First-principles data

dual cation-doped m-Hf₀.₅Zr₀.₅O₂ (P21/c) with Al on 6.25% and Ce on 3.12% of cation sites and charge-compensating vacancies on 1.56% of O sites, relaxed lattice parameters and positions (zero stress), one Zr₁₅Hf₁₄Al₂CeO₆₃ SQS, no configurational averaging by r2SCAN+rVV10 (remark: not checked against measurements) => ⟨ε∞⟩ 4.72